| compound | symmetry | system | method | formation energy with Fermi level in mid gap [eV] |
|---|---|---|---|---|
| GaInS3 | #36 | S interstitial (S_i), under the most favorable growth conditions for the defect | r²SCAN+rVV10 with HSE06 band edges | 1.34 |
| roterbärite (PdCuBiSe3) | - | Pd vacancy (VPd), under the most favorable growth conditions for the defect | r²SCAN with HSE06 band edges | 1.47 |